Q: What does ωB97M-V/SMD//B3LYP-D4 give for the aqueous cleavage of the Si-Br bond of Si(SiH3)3-Br (a cluster model of silicon after a halogen's etch) by F⁻ (4 further explicit waters, etchant at 1 mol/L, associative path) (remark: this method missed its lab check; no saddle was found, so a constrained structure stands in for it)?
A: The Gibbs free energy change at 25 °C from the separated reactants to transition state 1 (Si-F bond-forming step) is 22.2 kJ mol⁻¹ and the free energy of the second transition state (Si–Br bond breaking) relative to the isolated reactants at 25 °C is -39.7 kJ mol⁻¹.

Task: estimate the PBE0-D3(BJ)/SMD//B3LYP-D4 result for F⁻-induced Ge-H bond rupture in the GeH$_{2}$(SiH$_{3}$)-H cluster of SiGe, with NH$_{4}$⁺, in water (3 additional explicit water molecules, 1 M preassociated etchant, direct pathway without adduct formation) (remark: this method missed its lab check).
Answer: ΔG$_{RC}$ relative to isolated reactants (T = 25 °C) 30.3 kJ mol⁻¹, relative Gibbs free energy of the TS for Ge–F formation, Ge–H cleavage and H transfer at 25 °C (separated reactants = 0) 139.3 kJ mol⁻¹ and Gibbs free energy of the product complex relative to the separated reactants at 25 °C 55.5 kJ mol⁻¹

Task: estimate the DD-PBE0 on HSE06 geometries result for Sr on Hf's site next to W on Hf's site in monoclinic HfO2 in P21/c (charge -2, spin 1, about C1 symmetry, nucleus: W with 7 O at 1.95 to 2.24 Å, part of the defect and with the most spin).
Answer: N↑ − N↓ in the atom's Voronoi cell 1.473 electrons

Task: estimate the binary-encounter-Bethe (BEB) theory on G0W0 levels//ωB97X-D3(BJ) result for gaseous NbCl5 (name: niobium pentachloride) (remark: not checked against measurements).
Answer: total electron-impact ionization cross section at 100 eV 20.3 Å², total electron-impact ionization cross section at 200 eV 15.7 Å², total electron-impact ionization cross section at 500 eV 9.03 Å² and total electron-impact ionization cross section at 1000 eV 5.42 Å²

Task: estimate the r²SCAN result for an O atom (bonded to 1 Ga and 2 Zn; 3.00 Å from the defect) at an O vacancy holding one H (charge +1; as H on metal; the missing O was bonded to 1 Ga and 3 Zn; nearest metals Ga at 1.8 Å, Zn at 2.1 Å, Zn at 2.4 Å, Zn at 2.5 Å and In at 3.2 Å) in amorphous In-Ga-Zn-O (In:Ga:Zn = 3:2:1) (remark: not checked against measurements; a learned potential made the glass; without the cell's charged background, about 0.2 eV higher per unit of positive charge; with the core hole its sign may differ).
Answer: initial-state O 1s core-level binding energy shift relative to the O average in the defect-free film 0.00 eV and defect-induced initial-state shift in the O 1s binding energy of the same atom 0.27 eV

Task: estimate the rev-vdW-DF2 result for atomic F adsorbed as a layer on the Si-terminated (110) face of Mo$_{3}$Si (θ_F = 4.4 atoms/nm²) (remark: this method missed its lab check on pure metals).
Answer: average adsorption energy per F atom relative to HF(g) − ½ H$_{2}$(g), negative if exothermic -1.14 eV

Task: estimate the PBEsol ΔSCF on r2SCAN+rVV10 geometries result for an N atom (in a molecule with no bond to the surface; bonded to N and C) of intact adsorbed benzotriazole on (0001)-oriented α-Al$_{2}$O$_{3}$ with its surface hydroxylated to 15.3 bridging OH per nm² (coverage = 0.73/nm2) (remark: its lab check passed, but had no case like this).
Answer: N 1s BE (vs. E$_{vac}$ of the adsorbate-free surface, one-point calibration to experiment) 404.05 eV

Q: What does harmonic transition-state theory on optB88-vdW//rev-vdW-DF2 give for the reaction Hf(cyclo[C(CH2)CHCHCHCH])(CH3O)(MeCp)(CH3)* → Hf(CH3O)(MeCp)(CH3)* + cyclo[C(CH2)CHCHCHCH]* on Hf/N-terminated HfN(100) (remark: the same calculation in rev-vdW-DF2 missed its lab check on barriers; an adsorbate's ring lies on the surface, and has nearly left its metal; the saddle has no imaginary mode on a rigid slab)?
A: The log10 of the rate constant of the forward reaction in s⁻¹ at 200 °C is 9.7, the log10 of the rate constant of the forward reaction in s⁻¹ at 300 °C is 10.4 and the log10 of the rate constant of the forward reaction in s⁻¹ at 400 °C is 10.9.

Q: What does r2SCAN+rVV10 give for the reaction Hf(CH3)4* → Hf vacancy + Hf(CH3)4(g) at a top Hf atom (originally bonded to 6 F) on ($\bar{1}$11)-oriented HfF$_{4}$ surface (surface unit cell of 1.78 nm²) (remark: not checked against measurements)?
A: The etch product desorption energy is 1.51 eV.

Q: What does G0W0@ωB97X-D3(BJ)//ωB97X-D3(BJ) give for gaseous HfCl3 (name: hafnium trichloride) (remark: not checked against measurements)?
A: The BE of occupied level 1 (levels counted from the highest, degeneracies grouped) is 8.0 eV, the BE of occupied level 2 (levels counted from the highest, degeneracies grouped) is 12.2 eV, the BE of occupied level 3 (levels counted from the highest, degeneracies grouped) is 12.6 eV, the BE of occupied level 4 (levels counted from the highest, degeneracies grouped) is 13.4 eV, the BE of occupied level 5 (levels counted from the highest, degeneracies grouped) is 14.1 eV and the BE of occupied level 6 (levels counted from the highest, degeneracies grouped) is 24.9 eV.

Q: What does DD-RSH-CAM give for Be$_\text{Ge}$ in orthorhombic germanium(II) selenide?
A: The nearest-neighbour distance d$_{NN}$ of Be (neighbour: Se), charge 0 is 2.12 Å and the displacement of Be from the lattice site in charge state 0 is 1.01 Å.

Task: estimate the rev-vdW-DF2 result for the reaction Mo(N(CH3)2)2* → Mo(CH3NCH2)(N(CH3)2)* + H* on Si-terminated Mo5Si3(110) (remark: this method missed its lab check).
Answer: E$_{TS}$ − E$_{IS}$, with the adsorbed reactant as initial state 0.58 eV

Q: What does ωB97M-V/C-PCM//B3LYP-D4 give for the aqueous cleavage of the Si-Ge bond of Si(GeH3)2(OH)-GeH3 (a cluster model of SiGe) by water (helped by H3PO4) (3 further explicit waters, etchant at 1 mol/L, direct path with no adduct) (remark: this method missed its lab check; the change with temperature is unreliable; ωB97M-V's barriers for Ge and SiGe are far above those from measured etch rates)?
A: The log10 of the Eyring rate constant per bond (s⁻¹) at 80 °C and 1 M etchant is -4.4 and the log10 of the Eyring rate constant per bond (s⁻¹) at 160 °C and 1 M etchant is -3.3.

Q: What does transition-state theory on r2SCAN+rVV10 give for the reaction Si-O + CH3OH → Si-OCH3 + H-O of one molecule with one Si-O bond in Si$_{22}$C$_{22}$O$_{33}$H$_{66}$ supercell representing low-k OSG (SiCOH) with one terminal methyl per Si (site selected for a low-energy activated complex, Si–O distance 1.64 Å, first shell of 3 O and 1 C for the attacked Si and 2 Si for the leaving O, Si–O–Si = 127°) (remark: not checked against measurements; the glass is a bond-switching model; no tunnelling or back reaction)?
A: The log₁₀(k$_{0}$/s⁻¹) at 25 °C, with the zero-point term absorbed into the prefactor k$_{0}$ is 12.5, the log10 of the rate constant in s⁻¹ from the pre-reaction complex at 400 °C is 0.2, the log10 of the reaction rate per bond in s⁻¹ at 400 °C, in equilibrium with the gas at 1 bar is -3.3, the log₁₀(k$_{0}$/s⁻¹) at 400 °C, with the zero-point term absorbed into the prefactor k$_{0}$ is 11.8, the log10 of the rate constant in s⁻¹ from the pre-reaction complex at 900 °C is 4.9 and the log10 of the reaction rate per bond in s⁻¹ at 900 °C, in equilibrium with the gas at 1 bar is 0.1.

Q: What does r²SCAN give for an O vacancy near the interface of the (001) face of monoclinic HfO$_{2}$ on amorphous SiO$_{2}$ (z = 5.9 Å into m-HfO$_{2}$, with z = 0 at interface 1) (remark: one site in one model; the same calculation in HSE06 missed its lab check)?
A: The E(+2/+1) − E$_{v}$, m-HfO$_{2}$ is 2.80 eV, the E(+1/0) − E$_{v}$, m-HfO$_{2}$ is 3.33 eV and the E(0/-1) − E$_{v}$, m-HfO$_{2}$ is 4.57 eV.

Q: What does HISS give for P on Si's site next to a vacancy of C in 4H-SiC in P63mc (on the quasi-cubic site of C and the quasi-cubic site of Si, net spin 1 μB at charge +2 and 0 μB at charge +1, in a metastable form at charge +1) (remark: such barriers missed their lab check, and real ones can be far lower)?
A: The Marcus barrier for electron capture in charge state +2 is 1.86 eV, the ΔE$_{b}$ for hole capture, q = +1 (classical, from potential energy curves along the configuration coordinate) is 0.33 eV and the nonradiative hole capture barrier in the Marcus approximation, charge state +1 before capture is 0.32 eV.